Simulation summary

non-crystalline In-Zn oxide of metal composition In:Zn = 1:3, O atom (bonded to 4 Zn; 1.65 Å from the defect) at interstitial H (charge +1; as a hydroxyl; nearest metals Zn at 2.3 Å, Zn at 2.4 Å, Zn at 2.4 Å, Zn at 2.6 Å and Zn at 2.6 Å) by LAK on r²SCAN geometries (remark: such values missed their lab check; a learned potential made the glass) => quadrupole coupling C_Q of ¹⁷O 1.48 MHz
the reaction CH2CC(O)CCHCHC* + O* → CHCC(O)CCHCHC* + OH* on Ir(111) by harmonic transition-state theory on r²SCAN+rVV10//rev-vdW-DF2 (remark: the same calculation in rev-vdW-DF2 missed its lab check on barriers; close to its periodic image, so may depend on the cell's size; a much lower path may exist) => log10 of the forward rate constant in s⁻¹ (200 °C, per site at unit coverages) -1.0, log10 of the forward rate constant in s⁻¹ (300 °C, per site at unit coverages) 1.5, log10 of the forward rate constant in s⁻¹ (400 °C, per site at unit coverages) 3.3, log10 of the backward rate constant in s⁻¹ (300 °C, per site at unit coverages) 1.4